{"formula": "orthorhombic zirconium monogermanide", "sg": "Cmcm, No. 63", "case": "+1.5% biaxial strain in the (001) plane", "xc": "LDA", "density of states within about 0.2 eV of the Fermi energy [states/eV per atom]": 0.326, "mean Fermi speed [10⁵ m/s]": 4.430, "strain-induced change in total energy [meV/atom]": 5.966, "average of the two in-plane principal stresses (tension taken as positive) [GPa]": 3.565}
{"formula": "cubic Pt7Ag", "sg": "Fm-3m, No. 225", "xc": "HSE06", "density of states within about 0.2 eV of the Fermi energy [states/eV per atom]": 0.847}